DFT results

Formula; Space group; Functional; Remark; Electron effective mass [m_e]
trigonal SrInSnH; P3m1; PBEsol; -; 0.18
Na3AsS4; Pmn21; HSE06; -; 0.57
tetragonal Cd3WN4; I-42m; LDA; -; 0.76
SnSi2P3; P1; PBEsol; doubtful: the gap is so narrow that the bands may be inverted; 0.28
trigonal SrSnSO6; P312; vdW-DF2; -; 0.42
cubic CsRbSiH6; F-43m; rSCAN; -; 0.44
triclinic HgGaAlSeTe3; P1; HSEsol; -; 0.16
hexagonal CsCdSb; P63/mmc; MGGAC; -; 0.10
tetragonal AuAlS2; I-42d; r2SCAN; -; 0.20
rhombohedral BiSbIn2O6; R3; r2SCAN; -; 0.84
tetragonal ordered Li0.5Na0.5Al0.5Ga0.5S2; I-4; PBEsol; -; 0.35
orthorhombic Ga2Al2BN5; Imm2; r2SCAN; doubtful; 0.42
NaBa2CsCl6; R3; LMBJ; -; 2.34
rhombohedral KGeP; R3m; PBEsol; -; 0.31
rhombohedral NaLaBi2O6; R3; BLYP; -; 0.59
orthorhombic ordered Ga0.5Al0.5P0.5Sb0.5; Pmm2; MS2; -; 0.17
Si2TeS3; Cm; r2SCAN+D3(BJ); -; 0.80
cubic InPO4; F-43m; MS-PBEl; -; 0.50
cubic Cs2SrMnI6; Fm-3m; TASK; doubtful; 1.98
Cs2InAs; Amm2; PBEsol; doubtful: the gap is so narrow that the bands may be inverted; 0.42
LaInSe2; R3m; mTASK; doubtful; 1.65
cubic TiRhAs; F-43m; HLE17; -; 0.65
tetragonal PbBe4SSe4; I-4m2; PBEsol; doubtful; 0.81
tetragonal Rb2HfIBr5; I4mm; r2SCAN+D3(BJ); doubtful; 1.23
AgZnAsO4; I-4; PBEsol+D3; -; 0.33
tetragonal AgGa5S4Se4; P-42m; r2SCAN+D3(BJ)-ATM; -; 0.21
orthorhombic ordered Mg0.25Cd0.5Zn0.25Se; Pmm2; vdW-DF-cx; -; 0.11
rhombohedral CdAlAsS; R3m; TASK; -; 0.21
Cu2GeSe3; Cmc21; HSE06; -; 0.09
monoclinic ordered Cs0.5Rb0.5H2P; Pm; LDA; -; 0.38
monoclinic ordered Ga0.25Al0.75As0.25P0.5Sb0.25; Cm; PBEsol; -; 0.18
tetragonal Al2CS; I-42d; rMGGAC; -; 0.33